First-principles data

Within ωB97X-D3(BJ), gaseous PCl2(OiPr)⁺ (doublet, cation of: dichloro(isopropoxy)phosphine) is found to have a zero-point energy of 2.817 eV.
Within PBE0-D3(BJ)//ωB97X-D3(BJ), the gas-phase dissociative electron attachment e⁻ + AlMe2(OPh) → AlMe2⁻ + OPh (remark: not checked against measurements) is found to have a thermochemical threshold energy at 0 K of 3.37 eV.
Within transition-state theory on optB88-vdW//r²SCAN+rVV10, the reaction O-H* + MoO2Br2 → O-MoOBr2(OH)* on amorphous TiO2 with 4.1 OH per nm² (1.46 nm² cell, gas at 10 Pa) (remark: r2SCAN+rVV10 missed its lab check on sticking probabilities; a higher saddle may lie on the way; an unconfirmed saddle; from a constrained structure, not a true saddle; one patch of a glass that a learned potential made; with estimated vibrations) is found to have a log10 of the rate constant of the reaction from the adsorbed state in s⁻¹ (250 °C) of 5.3.
substitutional N at the O site in low-density amorphous InGaZnO4 (ρ = 5.24 g/cm³) (O site originally coordinated by two Zn (1.99, 2.00 Å) and two In (2.05, 2.16 Å), Fermi level at the CBM, relative to ½N2 and ½O2) was studied in DFT-r2SCAN (remark: a learned potential made the glass; not checked against measurements, and a related check on crystals missed; one site in one model), where its formation energy (charge +1) equals 5.50 eV and its formation energy (charge -1) equals 4.04 eV.
Within PBE0-D3(BJ)//ωB97X-D3(BJ), the gas-phase dissociative electron attachment e⁻ + FeCp → Fe⁻ + Cp (remark: not checked against measurements; a ground state's spin is unsure) is found to have a thermochemical threshold energy at 0 K of 2.45 eV.
Within r²SCAN+rVV10, tetragonal (P42/nmc) HfO2 with In on 12.5% of the cation sites and Nb on 12.5% of the cation sites (stress-free, one quasi-random Hf24In4Nb4O64 cell) (remark: not checked against measurements; the tetragonal cell is distorted, and is tetragonal only on average) is found to have a mean optical permittivity of 4.86.
atomic N adsorbed on Ru/Si-terminated CsCl-type RuSi(110) was studied in r²SCAN+rVV10//rev-vdW-DF2 (remark: the same calculation in rev-vdW-DF2 missed its lab check), where its formation energy (against NH3(g) and H2(g)) equals 0.83 eV.
O hopping between interstitial positions in Pt (path: the lowest for long-range travel) was studied in RPBE (remark: the same calculation in PBEsol missed its lab check), where its migration volume (positive if pressure raises the barrier) equals 1.3 Å³, its slope of the migration barrier with tensile biaxial strain in the (111) plane (minimum over orientations) equals -15 meV/%, its slope of the migration barrier with tensile biaxial strain in the (111) plane (maximum over orientations) equals -14 meV/%, its slope of the migration barrier with tensile strain under uniaxial stress along [100] (minimum over orientations) equals -32 meV/% and its slope of the migration barrier with tensile strain under uniaxial stress along [100] (maximum over orientations) equals 54 meV/%.